{"formula": "C2H6Zn", "sg": "P21/c", "case": "at 1 GPa", "xc": "HSE06+D3", "remark": "doubtful", "hole effective mass m_h* harmonically averaged over directions [m₀]": 2.210}
{"formula": "In4 K4 Po3 Te1", "sg": "Cm", "xc": "PET-MAD-S 1.6 (machine-learned potential)", "shear modulus (VRH average) [GPa]": 11.03, "modulus of elasticity (Hill average) [GPa]": 28.07, "VRH Poisson's ratio": 0.272, "polycrystalline P-wave velocity [km s⁻¹]": 2.667, "transverse elastic wave velocity in the polycrystal [km s⁻¹]": 1.492, "Debye temperature derived from elastic moduli [K]": 146.7}
{"formula": "F6 Ir1 Na1 Rb1", "sg": "P312", "xc": "HSE06 hybrid DFT", "highest spin magnetic moment among all atomic sites [μ_B]": 0.636}
{"formula": "Cd1 Sc2 Zr1", "sg": "P4/mmm", "xc": "BEEF-vdW", "calculated bandgap [eV]": 0.00}